First-principles data

Ni₉Co₂O₁₂ in C2/m, monoclinic, (110) face by r²SCAN+U => γ_surf 1.83 J m⁻²
Ti₃Al₂₅ in R3̄m, rhombohedral, (022̄7) face by DFT (r2SCAN) => γ_surf 1.06 J m⁻²